When a sheet of Hf3ZrSe8 (+6% uniaxial strain along a shortest lattice vector) is calculated with DFT-PBEsol, the hole effective mass (harmonic mean over directions) is 0.174 m_0.

When trigonal ordered In0.5Ga0.5N (#156) (-1% uniaxial strain along [0001]) is calculated with DFT-PBEsol (remark: doubtful: the gap is so narrow that the bands may be inverted), the hole effective mass (harmonic mean over directions) is 0.156 m_0.

We ran RPBE on MgZn2Se3 (Imm2) and found that its hole effective mass (harmonic mean over directions) is 0.329 m_0.

We ran rev-vdW-DF2 on Pb3TaPO8 (R3m) (remark: doubtful) and found that its hole effective mass (harmonic mean over directions) is 2.477 m_0.